1. low-density a-InGaZnO₄ (ρ = 4.75 g/cm³), O vacancy (charge +1; the missing O was bonded to 3 In; nearest metals In at 2.0 Å, In at 2.2 Å, In at 2.3 Å, Ga at 3.3 Å and Ga at 3.7 Å): r2SCAN (remark: not checked against measurements; a learned potential made the glass; this form is never the stable one in HSE06) standard deviation of the whole ESR pattern from In, Ga and H hyperfine splittings 283.2 mT, standard deviation of the whole ESR pattern from In, Ga and H hyperfine splittings (without the nucleus that adds most) 58.4 mT, participation ratio of the spin (as a share of a cell of about 170 atoms) 0.053